DFT results

HSE06 on r²SCAN+rVV10 geometries run on antipolar orthorhombic (Pbca) ZrO2, stress-free (remark: not checked against measurements) finished: highest occupied energy level vs. that of the polar Pca2_1 polymorph, aligned on the anions = -0.13 eV, CBO with respect to the polar Pca21 phase, aligned at the anions = -0.15 eV
r²SCAN+rVV10 run on isolated Sb atom on defective free-standing ML GaS (one V_S, upper face) (remark: not checked against measurements; may not be converged) finished: penetration barrier from above, relative to the landing site = 4.03 eV, out-of-plane diffusion barrier across the sheet from the bottom side, from the landing site = 1.33 eV
optB88-vdW//rev-vdW-DF2 run on C6H6* on Si-terminated t-MoSi2(112) (remark: the same calculation in rev-vdW-DF2 missed its lab check) finished: adsorbate binding energy (negative = attractive) = -0.87 eV, formation energy relative to CH4(g) and H2(g) = 5.41 eV
r²SCAN-D4//ωB97X-D3(BJ) run on gas-phase dissociative ionization e⁻ + n-C5H12 → CH3CH2CH2CH2CH2⁺ (rearranged) + H + 2 e⁻, parent molecule: pentane finished: thermochemical onset at 0 K = 11.03 eV
r²SCAN+rVV10 run on one He atom on free-standing pristine monolayer 1H-WS2, in its physisorption well finished: absolute height relative to the sheet midplane = 4.91 angstrom, AIM atomic charge q(He) = 0.00 e, nearest-neighbor distance from guest He to sheet S = 3.81 angstrom, displacement of the most displaced sheet atom = 0.00 angstrom, net spin moment = 0.00 μB
rev-vdW-DF2 run on pristine Cu(100), ordered monolayer of the sulfonic acid C18H38O3S (R-SO3H → RSO3* + ½ H2, R = octadecyl) (remark: this kind of calculation missed its lab check) finished: packing density with the lowest energy per molecule among 3.94, 4.51 and 5.26 = 4.51 molecules/nm²
detailed balance with unit sticking on optB88-vdW//rev-vdW-DF2 run on Al(EtCp)Cl2 adsorbed on Al/Co-terminated CoAl(110) (remark: the same calculation in rev-vdW-DF2 missed its lab check on binding energies) finished: log10 k_des (s⁻¹) at 200 °C = -13.2, log10 k_des (s⁻¹) at 300 °C = -7.6, log10 k_des (s⁻¹) at 400 °C = -3.6
r²SCAN+rVV10//rev-vdW-DF2 run on reaction Ru(acac)2(CO)2(g) + AlCl3(g) + 5/2 H2(g) → RuAl(s) + 2 CH3CCC(CH3)O(g) + 2 CO(g) + 3 HCl(g) + 2 H2O(g), acac: acetylacetonate (remark: this method missed its lab check, putting depositions too far uphill) finished: ZPE-uncorrected reaction energy (electronic energies only) = 8.27 eV, ΔG_rxn (200 °C, each gas at 1 bar) = 4.23 eV, ΔG_rxn (300 °C, each gas at 1 bar) = 3.42 eV, ΔG_rxn (400 °C, each gas at 1 bar) = 2.62 eV
optB88-vdW//rev-vdW-DF2 run on HI_ad on the NiAl(110) facet terminated by both Al and Ni and already bearing O adatoms at an areal density of 10.7 nm⁻², 0.94 nm² cell (remark: the same calculation in rev-vdW-DF2 missed its lab check on clean surfaces; the surface itself rearranges; an adsorbed state may be short-lived; it binds differently on the clean surface) finished: adsorption energy penalty vs. the clean surface (positive = weaker binding) = 0.09 eV
DD-PBE0 on HSE06 geometries run on indium gallium zinc oxide (InGaZnO4) (space group P2/m, No. 10), complex formed by Hf incorporated on the In sublattice and a native O interstitial, Ga and Zn ordered in rows, charge +2, spin 1/2, on the In site with 6 O at a mean 2.19 Å, about Cs symmetry finished: total spin-up minus spin-down population of the Ga atoms = 0.00 electrons, total spin-up minus spin-down population of the Hf atoms = -0.01 electrons, total spin-up minus spin-down population of the In atoms = 0.01 electrons, total spin-up minus spin-down population of the O atoms = 1.00 electrons, total spin-up minus spin-down population of the Zn atoms = 0.00 electrons
rev-vdW-DF2 run on AlO* dissociation to Al* and O* on the Mo(111) surface (remark: the barrier may be too low, as DFT didn't follow the whole path) finished: length of the breaking Al-O bond in the transition state = 2.80 angstrom, modulus of the imaginary harmonic frequency of the transition structure on a rigid slab = 85 1/cm, net Bader charge of the adsorbate at the transition state = -0.34 e, ZPE(TS) − ZPE(reactant state) = -0.01 eV
rev-vdW-DF2//r²SCAN+rVV10 run on Si(100)-(2×1), with one H on each dimer atom, reaction Mo(MeCp)(CO)2(NO) → Mo(MeCp)(CO)(NO)* + CO (Mo(MeCp)(CO)2(NO) = dicarbonyl(methylcyclopentadienyl)(nitrosyl)molybdenum), 1.18 nm² cell (remark: not checked against measurements) finished: ΔE_rxn (separated reactants → adsorbed products) = 0.32 eV, E(separated products) − E(separated reactants) = 0.44 eV, E_des of the gaseous product = 0.12 eV